According to r2SCAN meta-GGA, a Ga atom (bonded to 5 O; 3.06 Å from the defect) at interstitial H (charge -1; as a hydroxyl; nearest metals Ga at 2.4 Å, Ga at 2.7 Å, Ga at 2.8 Å, Ga at 2.9 Å and Ga at 3.1 Å) in amorphous Ga2O3 (remark: not checked against measurements; a learned potential made the glass; metals trap two of the electrons, and in HSE06 such forms are almost never as stable as charge +1; without the cell's charged background, about 0.2 eV higher per unit of positive charge; with the core hole its sign may differ) has an initial-state Ga 1s binding-energy shift (relative to its element's mean in the defect-free film) of 0.07 eV and an initial-state Ga 1s binding-energy shift (relative to the same atom without the defect) of 0.10 eV.
At the DFT-LDA level, o-ZrO2 (Pca2₁, polar) (stress-free, single domain, axis 1 the long one and 3 along the polarization as counted from fluorite) (remark: not checked against measurements) shows an elastic constant C44 of 87 GPa, an elastic constant C55 of 94 GPa and an elastic constant C66 of 131 GPa.
According to r2SCAN meta-GGA, wz-Al0.67Sc0.33N with a cation-site Y concentration of 4.17% (stress-free, one quasi-random Al30Sc16Y2N48 cell, uniform polarization reversal through the layered hexagonal structure) (remark: not checked against measurements) has a switching barrier of 98.3 meV per formula unit and an energy of the reversed state relative to the start, with the dopants left in place of 1.1 meV per formula unit.
At the r2SCAN ΔSCF on r2SCAN+rVV10 geometries level, an O atom (bonded to H and C, and to Hf of the surface; donating an H bond to F) of intact adsorbed iPrOH on fluorinated m-HfO2(-111) at a coverage of 18.3 F atoms nm⁻² (coverage 0.76 per nm²) (remark: not checked against measurements; the surface is metastable, as it has a lower form; a bond of the surface opens) shows a core-level O 1s binding-energy shift (relative to O bonded to H and C in gaseous iPrOH) of 1.06 eV, an initial-state part of the O 1s shift (relative to O bonded to H and C in gaseous iPrOH) of 2.90 eV and a final-state (screening) part of the O 1s shift (relative to O bonded to H and C in gaseous iPrOH) of -1.84 eV.
According to ωB97M-V/SMD//B3LYP-D4, the third transition state in the aqueous cleavage of the Si-Si bond of SiH2(SiH3)-SiH3 (a cluster model of silicon) by OH⁻ with N(CH3)4⁺ (3 further explicit waters, etchant at 1 mol/L, its parts already together, associative path; at this point: H transfer) has an intrinsic atomic orbital charge on the central Si of 0.83 e and an intrinsic atomic orbital charge on the leaving Si of -0.09 e.
According to B3LYP-D4/C-PCM with no outer waters, FeCl4⁻ (aq) (tetrahedral, sextet) has a bond length from Fe to Cl of 2.231 Å.
According to r2SCAN+rVV10, a slab model of the monoclinic Hf0.5Zr0.5O2 (100) surface (P21/c, free-standing, 6 cation layers) (Hf and Zr in alternate planes, with 1 × (3 O replaced by 2 N) on each face per 27 Å² cell) (remark: not checked against measurements) has a mean cation Bader charge in cation layer 1 (counted from the surface, mean of both faces) of 2.38 e, a mean cation Bader charge in cation layer 2 (counted from the surface, mean of both faces) of 2.58 e and a mean cation Bader charge in cation layer 3 (counted from the surface, mean of both faces) of 2.66 e.
According to CCSD(T)//ωB97X-D3(BJ), the gas-phase dissociative ionization e⁻ + SiH3(OPh) → SiH2(OPh)⁺ + H + 2 e⁻ (remark: not checked against measurements) has a thermochemical threshold energy at 0 K of 10.97 eV.
According to scalar-relativistic r2SCAN, a pair of neutral F and Zn atoms in vacuum (lowest electronic state found, classical scattering by the repulsive part of the potential, by centre-of-mass energy) (remark: not checked against measurements) has a momentum-transfer cross section (at 100 eV) of 2.43 Å², a momentum-transfer cross section (at 300 eV) of 1.40 Å², a momentum-transfer cross section (at 1000 eV) of 0.665 Å² and a momentum-transfer cross section (at 3000 eV) of 0.306 Å².
At the r2SCAN ΔSCF on r2SCAN+rVV10 geometries level, a W atom (in Cl4W; bonded to 4 Cl, and to Ni and Al of the surface) of reacted WCl6 (split into Cl4W (on Al and Ni) and 2 × Cl (on Al and Ni)) on bare, unpassivated (110) NiAl (coverage 1.08 per nm²) (remark: its lab check passed, but had no case like this; its calibration, in a metal, may not carry over; other products may be lower; less sure for a transition metal in a compound) shows a core-level W 4f7/2 binding energy (from the Fermi level, calibrated to one measured line) of 31.88 eV.
According to HISS, an O vacancy near the interface of HfO2 on GaN(0001) (2.5 Å into the amorphous HfO2 from interface 1, the Ga face, (0001), of GaN against HfO2, at a site bonded to 3 Hf) (remark: one site in one model; the defect moves or rebonds away from this site; a lower structure may be missing; the same calculation in HSE06 missed its lab check) has an effective correlation energy U (charge +1) of -0.75 eV.
At the r2SCAN+rVV10+SOC level, a vacancy of Sn in free-standing monolayer SnS (puckered) (remark: one charge is never the lowest in HSE06 (negative U); such values missed their lab check) shows a transition level above valence band (-1/-2) of 0.82 eV, a transition level below conduction band (-1/-2) of 0.96 eV and a transition level relative to the vacuum level (-1/-2) of -4.14 eV.
At the rev-vdW-DF2//r2SCAN+rVV10 level, the reaction N(g) → N(surface) on initially bare Ni(100), after adsorbing 16.7 N per nm² (0.96 nm² cell) (remark: r2SCAN+rVV10 missed its lab check; a rebuilt layer, which a real surface needn't reach; its electronic state is in doubt) shows a mean reaction energy (from zero up to this coverage) of -5.52 eV.
At the a collision-limit estimate on PBE0-D3(BJ) level, the gas-phase reaction Si(NMe2)3(OEt) → Si(NMe2)2(OEt) + NMe2 (remark: not checked against measurements) shows a log10 of an upper bound on the high-pressure rate constant in s⁻¹ (200 °C) of -22.9, a log10 of an upper bound on the high-pressure rate constant in s⁻¹ (300 °C) of -15.3 and a log10 of an upper bound on the high-pressure rate constant in s⁻¹ (400 °C) of -10.0.
According to r2SCAN+rVV10, o-Hf0.5Zr0.5O2 (Pca2₁, polar) (clamped to the polar phase's (001) plane at +3% biaxial strain, in its own lowest orientation, one quasi-random Hf16Zr16O64 cell) has a mean Bader charge of Hf of 2.73 e, a mean Bader charge of Zr of 2.69 e and a mean Bader charge of O of -1.36 e.
According to r2SCAN+rVV10, B substituting for Si at the coincidence interface of Si-terminated CoSi2(111) with two sheets of graphene (substituting on the most open Si site, one solute atom per 1.10 nm², matched at 3:7 surface cells, rotated by 10.9°, graphene strained by 0.1% and 0.1%) (remark: not checked against measurements; an idealized interface, with no sites tried inside the graphene) has a segregation energy from a substitutional site in bulk CoSi2 (negative if bound) of -0.56 eV.
At the ωB97X-D3(BJ) level, gaseous SbH2(SiH3)⁺ (doublet, cation of: dihydrido(silyl)antimony) shows a Sb-H distance (center to ligand) of 1.672 Å, a Sb-Si distance of 2.580 Å, a H-Sb-H angle of 104 degrees and a H-Sb-Si angle of 115 degrees.
According to r2SCAN+rVV10 on rev-vdW-DF2 geometries, an ordered monolayer of the sulfonic acid C8H18O3S (R-SO3H → RSO3* + H*, R = octyl, H* on a surface anion) on clean (101) facet of anatase-phase TiO2 (2.58 molecules per nm², 1 per cell) (remark: this kind of calculation missed its lab check; such changes were mostly too negative) has a change in work function on coating (the step in the vacuum level, with no band bending) of -0.15 eV.
According to r2SCAN meta-GGA, the nitrogen dangling bond (two silicon neighbors) with added hydrogen close to the interface between Si3N4 and (001) silicon (1.4 Å into the amorphous Si3N4 from interface 2) (remark: one site in one model; a lower structure may be missing; not checked against measurements) has a binding energy (positive if bound) relative to a free H atom (Fermi level at the VBM of Si) of 4.20 eV, a binding energy (positive if bound) relative to a free H atom (Fermi level at mid-gap of Si) of 3.82 eV and a binding energy (positive if bound) relative to a free H atom (Fermi level at the CBM of Si) of 3.44 eV.
At the DFT (PBEsol) level, cleavage through a sheet of Ti on Co sites in the (0001) plane of Co (P63/mmc) (4.78 Ti per nm² or 1 per 4 primitive cells of the plane, neutral cell, cut between atomic planes 1.98 Å apart) (remark: not checked against measurements) shows a change in the rigid work of separation per Ti atom (from the pure crystal's) of -0.02 eV, a peak traction (in rigid separation) of 35.0 GPa and a relative change in the peak traction (from the pure crystal's) of -3.6 %.
At the HSE06-D3(BJ)//r2SCAN+rVV10 level, the reaction MoO2Br2 → MoO2Br2* (in which the surface's Si-N bond parts) at a full inhibitor layer of acetylacetone (enol) (bound by Hacac + NH2* → C5H7O2* + NH3; 3.4 per nm²), less one molecule per cell, on amorphous Si3N4 with 4.3×10¹⁴ cm⁻² NH2 and 4.3×10¹⁴ cm⁻² NH (1.16 nm² cell) (remark: not checked against measurements; its edge-sharing tetrahedra may be unusually reactive; one patch of a glass that a learned potential made; the slab has a lower form) shows a reaction energy (from the separated reactants to the adsorbed products) of -1.16 eV.
According to HSE06 + Boltzmann transport with a constant mean free path, tetragonal BaPd2As2 (I4/mmm, No. 139) (r2SCAN structure) (remark: not checked against measurements) has a transverse orbital magnetoresistance Δρ/ρ (averaged over three axes, with field times mean free path at 100 T nm) of 5.0 %, a transverse orbital magnetoresistance Δρ/ρ (averaged over three axes, with field times mean free path at 1000 T nm) of 72 %, a longitudinal orbital magnetoresistance Δρ/ρ (averaged over three axes, with field times mean free path at 100 T nm) of 1.8 % and a longitudinal orbital magnetoresistance Δρ/ρ (averaged over three axes, with field times mean free path at 1000 T nm) of 21 %.
According to PBE0-D3(BJ)/SMD//B3LYP-D4 with no outer waters, the aqueous conversion of [Co(NH3)2(H2O)4]²⁺ (octahedral, quartet) to [Co(NH3)2(H2O)2]²⁺ (tetrahedral, quartet) (balanced by liquid water) (remark: not checked against measurements) has a standard Gibbs energy change at 25 °C of 11.5 kJ/mol.
At the DFT (PBEsol) level, Ga-doped, O-deficient anatase TiO2 (2 Ga_Ti + 1 V_O in 12 f.u.) (lowest arrangement found, stress-free) (remark: the same calculation in r2SCAN+rVV10 missed its lab check; these methods wrongly put other TiO2 phases below rutile) shows an energy relative to the rutile phase of -68.7 meV per formula unit.
According to r2SCAN+rVV10 on rescaled rev-vdW-DF2 geometries, substitutional F at a top-layer Si site of Ni/Si-terminated NiSi(010) (axes b < a < c, F relaxes off the site) (remark: the same calculation in rev-vdW-DF2 missed its lab check on pure metals; metastable, as the impurity lies lower away from the site) has a substitution energy (F taken from gaseous HF minus ½ H2, Si returned to solid Si) of 0.20 eV and a segregation energy (from the like site 5.0 Å deep, negative if this site is favored) of -2.47 eV.
According to transition-state theory with Eckart tunneling on r2SCAN-D4//ωB97X-D3(BJ), the gas-phase abstraction reaction of ScCl3 with CH3 to give ScCl2 and CH3Cl (remark: not checked against measurements; in ωB97M-V at 300 °C it's limited by the products' separation, so only an upper bound) has a log10 of the rate constant in cm³ molecule⁻¹ s⁻¹ (100 °C, high-pressure limit) of -34.1, a log10 of the rate constant in cm³ molecule⁻¹ s⁻¹ (200 °C, high-pressure limit) of -28.9, a log10 of the rate constant in cm³ molecule⁻¹ s⁻¹ (300 °C, high-pressure limit) of -25.6 and a log10 of the rate constant in cm³ molecule⁻¹ s⁻¹ (400 °C, high-pressure limit) of -23.2.
According to transition-state theory with Eckart tunneling on PBE0-D3(BJ)//ωB97X-D3(BJ), the gas-phase formation of W(C2H5)Cl4 and Zn(C2H5)Cl from WCl5 and Zn(C2H5)2 via ligand exchange (remark: not checked against measurements; overstated, as the saddle lies below the reactants; strong spin-orbit coupling is left out) has a log10 of the rate constant in cm³ molecule⁻¹ s⁻¹ (100 °C, high-pressure limit) of -13.1, a log10 of the rate constant in cm³ molecule⁻¹ s⁻¹ (200 °C, high-pressure limit) of -13.7, a log10 of the rate constant in cm³ molecule⁻¹ s⁻¹ (300 °C, high-pressure limit) of -14.1 and a log10 of the rate constant in cm³ molecule⁻¹ s⁻¹ (400 °C, high-pressure limit) of -14.3.
According to RPBE on rescaled r2SCAN geometries, a freestanding 2.24-nm-thick (110)-oriented thin film of cubic W (Im-3m, No. 229) (10 atomic layers) (remark: not checked against measurements) has an excess energy over the bulk crystal (0 K) of 0.280 eV/atom and an excess energy per nominal surface area (0 K) of 3.10 J/m².
At the r2SCAN+rVV10//rev-vdW-DF2 level, the reaction CH2CHCHCHCHCH* → CH2CHCHCCHCH* + H* on Cu(111) (remark: the same calculation in rev-vdW-DF2 missed its lab check) shows an activation barrier from the adsorbed reactant of 1.13 eV.
According to rev-vdW-DF2//r2SCAN+rVV10, the reaction C2H2(g) → C2H2* (addition to dangling bonds; one C atom bonds to each site) at the two atoms of one dimer (bare Ge and bare Ge) on clean Si(001)-(2×1) (2.36 nm² cell) (remark: not checked against measurements) has an adsorption energy before reaction (negative if bound) of -0.52 eV and a reaction energy (from the separated reactants to the product) of -1.68 eV.
According to r2SCAN meta-GGA, an O atom (bonded to 2 In and 2 Zn; 2.68 Å from the defect) at interstitial H (charge -1; as H on metal; nearest metals Zn at 1.7 Å, In at 1.9 Å, Zn at 2.9 Å, In at 2.9 Å and In at 3.4 Å) in low-density non-crystalline InGaZnO4 (mass density 5.53 g/cm³) (remark: such values missed their lab check; a learned potential made the glass; usually not the lowest form at this charge) has a quadrupole coupling C_Q of ¹⁷O of 1.71 MHz and a field-gradient asymmetry η of 0.43.
At the LAK on r2SCAN geometries level, an O atom (bonded to 4 In at 2.18 to 2.21 Å) in amorphous InGaZnO_x (In/Ga/Zn molar ratio 4/2/3) (defect-free, quenched sample 4) (remark: such values missed their lab check; a learned potential made the glass) shows a quadrupole coupling C_Q of ¹⁷O of -1.44 MHz.